{"formula": "Ti2RuMoN2", "sg": "Imm2", "xc": "PET-OMAD-S (machine-learned potential)", "softest optical mode frequency at q = 0 (negative if unstable) [cm-1]": 162.5}
{"formula": "Ca2SnS3", "sg": "P-3m1", "xc": "MACE-MPA-0 (machine-learned potential)", "softest optical mode frequency at q = 0 (negative if unstable) [cm-1]": 58.58}
{"formula": "monoclinic La6 O1 S1 Te4", "sg": "#12", "xc": "PBEsol", "softest optical mode frequency at q = 0 (negative if unstable) [cm-1]": 50.37}
{"formula": "monoclinic Al1 B2 Ga2 P5", "sg": "#8", "case": "on the lattice of Ga2AlB2As5", "xc": "PBEsol", "softest optical mode frequency at q = 0 (negative if unstable) [cm-1]": 97.81}
{"formula": "monoclinic PbHfO3 (lead hafnate)", "sg": "#11", "xc": "r2SCAN", "softest optical mode frequency at q = 0 (negative if unstable) [cm-1]": 57.99, "Tr(κL)/3 at 300 K [W/m-K]": 5.826, "direction-averaged lattice contribution to the thermal conductivity at 300 K with every element isotopically pure [W/m-K]": 5.836}
{"formula": "BaAuP", "sg": "I41md", "xc": "r2SCAN", "softest optical mode frequency at q = 0 (negative if unstable) [cm-1]": 51.27}
{"formula": "monoclinic ordered CuGaSe1.5S0.5", "sg": "#5", "case": "at 4 GPa", "xc": "PET-OMat-S+D3(BJ) (machine-learned potential)", "softest optical mode frequency at q = 0 (negative if unstable) [cm-1]": 44.67}
{"formula": "tetragonal Pt1 W1 Zr6", "sg": "#139", "case": "-0.8% uniaxial strain along [110]", "xc": "PET-MAD-S 1.6 (machine-learned potential)", "softest optical mode frequency at q = 0 (negative if unstable) [cm-1]": 89.95}
{"formula": "orthorhombic ordered Zn0.75Cd0.25S", "sg": "#38", "xc": "HSE06", "softest optical mode frequency at q = 0 (negative if unstable) [cm-1]": 31.77}
{"formula": "HfTa2N", "sg": "P4/nmm", "xc": "PBEsol", "softest optical mode frequency at q = 0 (negative if unstable) [cm-1]": 73.34}
{"formula": "tetragonal Gd1 N1 Sn1", "sg": "#129", "case": "at 2 GPa", "xc": "PBEsol", "softest optical mode frequency at q = 0 (negative if unstable) [cm-1]": 43.93}
{"formula": "CaCu", "sg": "Cmcm", "case": "on the lattice of CaAu", "xc": "SevenNet-l3i5 (machine-learned potential)", "softest optical mode frequency at q = 0 (negative if unstable) [cm-1]": 97.32}